{"formula": "cyclo[C(CHCH2)CHCHCHCHCH] adsorbed on Ru(10-15)", "xc": "rev-vdW-DF2", "d_min(C–Ru), adsorbate C to surface Ru [Å]": 2.10, "r_max(C–C), adsorbate-internal bonds [Å]": 1.46}